Computed values

| Formula | Symmetry | Functional | Result |
|---|---|---|---|
| monoclinic silver indium telluride (AgInTe2) | C2, no. 5 | DFT-PBEsol | maximum zone-centre phonon frequency ω_max of the modelled cell 171.1 cm^-1 |
| monoclinic Pb4 S1 Se2 Te1 | Cm, no. 8 | hybrid DFT (HSE06) | maximum zone-centre phonon frequency ω_max of the modelled cell 170.0 cm^-1; mixing energy relative to Pb2SeTe and Pb2SeS in the C2/m structure 6.586 meV per atom |
| orthorhombic Ba1 Ca3 O4 | Cmmm, no. 65 | rigid-ion Morse (force field) | maximum zone-centre phonon frequency ω_max of the modelled cell 562.4 cm^-1 |
| monoclinic Ir1 Pt4 Ru1 Sc6 | C2/m, no. 12 | DFT (r2SCAN) | maximum zone-centre phonon frequency ω_max of the modelled cell 298.9 cm^-1 |
| monoclinic Cd3 Hg1 S3 Te1 | Cm, no. 8 | SOGGA11 | maximum zone-centre phonon frequency ω_max of the modelled cell 245.2 cm^-1 |
| cubic C4 Ge1 Si3 | P-43m, no. 215 | DFT-PBEsol | maximum zone-centre phonon frequency ω_max of the modelled cell 801.8 cm^-1; mixing energy relative to SiC and GeC in the F-43m structure 5.145 meV per atom |
| tetragonal cadmium fluoride (CdF2) | P42/mnm, no. 136 | r2SCAN+D4 | maximum zone-centre phonon frequency ω_max of the modelled cell 469.9 cm^-1 |
| monoclinic H4 K1 N2 Na1 | Pm, no. 6 | r2SCAN+D4 | maximum zone-centre phonon frequency ω_max of the modelled cell 3464 cm^-1 |